the aqueous reaction HF + Ti(OH)3(OTiF(OH)2) → TiF2(OH)2 + Ti(OH)4, undissociated molecules at 1 mol/L in pure water, no explicit solvent | r2SCAN-D4/SMD//B3LYP-D4 (remark: checked against only a few measurements; the continuum hydrates HF too weakly) | Gibbs free energy of reaction at 25 °C -33.7 kJ mol⁻¹